Computed values

When TiCrGaC (P-3m1) is calculated with r²SCAN, the average Bader charge of Ti is 1.51 e, the average Bader charge of Cr is 1.06 e, the average Bader charge of Ga is -0.73 e and the average Bader charge of C is -1.84 e.
When C32H34N2O2S2 (No. 2) is calculated with r²SCAN+rVV10, the average Bader charge of C is 0.12 e, the average Bader charge of H is 0.02 e, the average Bader charge of O is -1.22 e, the average Bader charge of N is -1.31 e and the average Bader charge of S is 0.33 e.
When Sc5Ga2Sn (No. 140) is calculated with r²SCAN, the average Bader charge of Sc is 1.34 e, the average Bader charge of Ga is -2.05 e and the average Bader charge of Sn is -2.42 e.
We ran r²SCAN on MgPd2Au (No. 225) and found that its average Bader charge of Mg is 1.61 e, its average Bader charge of Pd is -0.55 e and its average Bader charge of Au is -0.51 e.
When FeZr4Se8 (No. 12) is calculated with r²SCAN, the average Bader charge of Fe is 0.83 e, the average Bader charge of Zr is 1.93 e and the average Bader charge of Se is -1.07 e.
When LaPdAl4 (No. 51) is calculated with r²SCAN, the average Bader charge of La is 1.16 e, the average Bader charge of Pd is -3.63 e and the average Bader charge of Al is 0.62 e.
When BaCuZnGe2 (I-4m2) is calculated with r²SCAN, the average Bader charge of Ba is 1.23 e, the average Bader charge of Cu is -0.11 e, the average Bader charge of Zn is 0.16 e and the average Bader charge of Ge is -0.64 e.
When K2NiF4-type Cs2AgF4 (No. 139) is calculated with r²SCAN, the average Bader charge of Cs is 0.91 e, the average Bader charge of Ag is 1.20 e and the average Bader charge of F is -0.76 e.
When Ti3BBi (No. 194) is calculated with r²SCAN, the average Bader charge of Ti is 1.09 e, the average Bader charge of B is -1.87 e and the average Bader charge of Bi is -1.41 e.
When NaZnInCl4 (P21/m) is calculated with r²SCAN+rVV10, the average Bader charge of Na is 0.89 e, the average Bader charge of Zn is 1.14 e, the average Bader charge of In is 0.84 e and the average Bader charge of Cl is -0.72 e.
When PtCu3Au2 (No. 65) is calculated with r²SCAN, the average Bader charge of Pt is -0.47 e, the average Bader charge of Cu is 0.37 e and the average Bader charge of Au is -0.33 e.
When Ta5Ga2Si (No. 140) is calculated with r²SCAN, the average Bader charge of Ta is 0.68 e, the average Bader charge of Ga is -1.01 e and the average Bader charge of Si is -1.39 e.
We ran r²SCAN on La2ScAu3Al4 (No. 115) and found that its average Bader charge of La is 1.51 e, its average Bader charge of Sc is 1.39 e, its average Bader charge of Au is -2.67 e and its average Bader charge of Al is 0.90 e.
When C13H16Br2Zr (No. 2) is calculated with r²SCAN+rVV10, the average Bader charge of Zr is 2.08 e, the average Bader charge of C is -0.13 e, the average Bader charge of H is 0.06 e and the average Bader charge of Br is -0.64 e.
We ran r²SCAN on Hf4Ni15Al (No. 123) and found that its average Bader charge of Hf is 1.60 e, its average Bader charge of Ni is -0.56 e and its average Bader charge of Al is 1.96 e.
We ran r²SCAN on Ni2TiSn (P63/mmc) and found that its average Bader charge of Ni is -0.76 e, its average Bader charge of Ti is 1.44 e and its average Bader charge of Sn is 0.08 e.
When Ni12Sn3As (No. 123) is calculated with r²SCAN, the average Bader charge of Ni is -0.13 e, the average Bader charge of Sn is 0.58 e and the average Bader charge of As is -0.15 e.
We ran r²SCAN+rVV10 on La8InBi5 (No. 82) and found that its average Bader charge of La is 1.28 e, its average Bader charge of In is -1.84 e and its average Bader charge of Bi is -1.68 e.
When Ir5B4 (No. 194) is calculated with r²SCAN, the average Bader charge of Ir is -0.23 e and the average Bader charge of B is 0.29 e.
We ran r²SCAN+rVV10 on C16H8F3NS3 (P-1) and found that its average Bader charge of C is 0.14 e, its average Bader charge of H is 0.07 e, its average Bader charge of N is -1.25 e, its average Bader charge of S is 0.15 e and its average Bader charge of F is -0.68 e.
We ran r²SCAN+rVV10 on Rb2UO2S2 (C2/m) and found that its average Bader charge of Rb is 0.84 e, its average Bader charge of U is 2.66 e, its average Bader charge of O is -1.03 e and its average Bader charge of S is -1.15 e.
When Sc4Au2O (No. 139) is calculated with r²SCAN, the average Bader charge of Sc is 1.61 e, the average Bader charge of Au is -2.46 e and the average Bader charge of O is -1.51 e.
We ran r²SCAN on Sr2RhAgC (No. 123) and found that its average Bader charge of Sr is 1.39 e, its average Bader charge of Rh is -0.58 e, its average Bader charge of Ag is -0.96 e and its average Bader charge of C is -1.23 e.
When Be (No. 194) is calculated with r²SCAN, the average Bader charge of Be is 1.27 e.
When AmPd2Au3 (No. 191) is calculated with r²SCAN, the average Bader charge of Am is 1.44 e, the average Bader charge of Pd is -0.23 e and the average Bader charge of Au is -0.33 e.
When VMoSe4 (No. 187) is calculated with r²SCAN+rVV10, the average Bader charge of V is 1.36 e, the average Bader charge of Mo is 1.07 e and the average Bader charge of Se is -0.61 e.
We ran r²SCAN+U on Cs2Cu3IrF12 (No. 166) and found that its average Bader charge of Cs is 0.95 e, its average Bader charge of Cu is 1.45 e, its average Bader charge of Ir is 2.15 e and its average Bader charge of F is -0.70 e.
We ran r²SCAN on ScMgPd (No. 107) and found that its average Bader charge of Sc is 1.41 e, its average Bader charge of Mg is 1.29 e and its average Bader charge of Pd is -2.69 e.
When ThCu3Al2 (No. 65) is calculated with r²SCAN, the average Bader charge of Th is 1.63 e, the average Bader charge of Cu is -1.00 e and the average Bader charge of Al is 0.68 e.
We ran r²SCAN on Ba2Pt6GeAs (No. 166) and found that its average Bader charge of Ba is 1.38 e, its average Bader charge of Pt is -0.58 e, its average Bader charge of Ge is 0.61 e and its average Bader charge of As is 0.12 e.
We ran r²SCAN on TlYbS2 (No. 166) and found that its average Bader charge of Tl is 0.63 e, its average Bader charge of Yb is 1.84 e and its average Bader charge of S is -1.23 e.
We ran r²SCAN+U on Fe3Nb(PO4)6 (R3) and found that its average Bader charge of Fe is 2.10 e, its average Bader charge of Nb is 3.03 e, its average Bader charge of P is 3.91 e and its average Bader charge of O is -1.37 e.